hydrogenated amorphous silicon carbide (SiC:H) with 42% H (modelled as Si40C44H60), reaction Si-Si + H2S → Si-SH + H-Si of one molecule with one Si-Si bond, at one 2.39 Å bond picked for a low product, with the attacked Si bonded to 2 C and 2 Si, and the leaving Si to 1 H, 2 C and 1 Si at angles of 98°, 116° and 116° to the bond; transition-state theory on r²SCAN+rVV10 (remark: not checked against measurements; the glass is a bond-switching model; other bonds change too; no tunnelling or back reaction); log10 prefactor (s⁻¹, incl. ZPE term, 900 °C) 13.2
HCO on Mo(321) precovered with 1.2 ethylbenzene molecules per nm², 1.67 nm² cell, PhEt: ethylbenzene; optB88-vdW//rev-vdW-DF2 (remark: the same calculation in rev-vdW-DF2 missed its lab check on clean surfaces; the clean surface's cell may differ in width); ΔΔE_ads vs. clean surface (positive = weaker binding) -0.01 eV
CH₃NHCH₂CH₂N(CH₃)CH₃(a) → CH₃N(CH₃)CH₂CH₂NCH₃(a) + H(a) on the Al-terminated (100) face of NiAl; harmonic transition-state theory on r²SCAN+rVV10//rev-vdW-DF2 (remark: the same calculation in rev-vdW-DF2 missed its lab check on barriers); base-10 logarithm of the forward reaction rate constant in s⁻¹ at 200 °C 7.3; base-10 logarithm of the forward reaction rate constant in s⁻¹ at 300 °C 8.5; base-10 logarithm of the forward reaction rate constant in s⁻¹ at 400 °C 9.3; common logarithm of the rate constant of the back reaction in s⁻¹ per site, at 300 °C and unit coverages 0.0; base-10 logarithm of the reactive sticking coefficient at 300 °C 0.0
BN (F-43m), Si on B's site next to a vacancy of B, charge 0, spin 1, about Cs symmetry, nucleus: B with 4 N at 1.52 to 1.59 Å, 3.06 Å from the atom with the most spin, mean of 2 alike; DD-PBE0 on HSE06 geometries; ¹¹B Fermi contact term A_iso -5.85 MHz; axial part b of the boron-11 hyperfine tensor (where A∥ = a + 2b) 1.26 MHz; e²qQ/h for ¹¹B -0.49 MHz; Voronoi atomic spin population ρ -0.001 electrons